SrTaNO₂ (space group No. 26), uniaxial [010] strain of +2% by hybrid DFT (HSE06) -> computed E_g 2.40 eV [measured: unstrained SrTaNO2 (perovskite, I4/mcm): optical gap 2.1 eV (powder, 298 K, diffuse reflectance onset)]
MgPt6Ga (space group P4/mmm) by MN12-SX -> density of electronic states g(E) within roughly 0.2 eV on either side of the Fermi level 0.474 states/eV per atom
Ba₂BiO₃F (space group No. 129) by DFT (PBEsol) -> heat of formation -2.35 eV per atom
AlTi₂C (aluminum titanium carbide) (space group No. 65) by DFT (PBEsol) -> computed E_g 0.00 eV [measured: AlTi2C (MAX phase, P63/mmc): band gap 0 eV (a metal, no gap)]